DFT results

lead germanide PbGe [F-43m], neutral antisite germanium on the lead sublattice, 32-atom cell, Pb-rich growth conditions | DFT-LDA | energy of formation: -0.61 eV
AgTcO4 [I41/a], neutral Ag vacancy, 24-atom cell, from the pure elements | MACE-MPA-0 (machine-learned potential) | energy of formation: 0.44 eV
In₂AlPAs₂ [Cm], neutral phosphorus-site vacancy, 36-atom supercell, referenced to the pure elements | GGA-PBE | energy of formation: 2.71 eV
In2PAs [R3m], neutral P vacancy, under +3% of biaxial strain in the (0001) plane ({111} on the underlying cubic axes), 28-atom cell, from the pure elements | GGA-PBE | energy of formation: 2.31 eV
zirconium titanium silicide ZrTiSi₄ [Amm2], neutral titanium-site vacancy, 30-atom supercell, referenced to the pure elements | GGA-PBEsol | energy of formation: 2.99 eV
MoS2, neutral Mo vacancy in a sheet, 36-atom cell, Mo-rich | RPBE (remark: doubtful: it includes the strain energy of another functional's geometry) | energy of formation: 6.99 eV
Cd2HgS2Se [P3m1], neutral Hg-on-Cd antisite (next to 1 S and 3 Se), 24-atom cell, from the pure elements | GGA-PBEsol (remark: doubtful: it includes the strain energy of another functional's geometry) | energy of formation: 0.76 eV
CdTe [P3m1], neutral Cd-on-Te antisite, 36-atom cell, Cd-rich | revPBE+D3(BJ) (remark: doubtful: it includes the strain energy of another functional's geometry) | energy of formation: 2.63 eV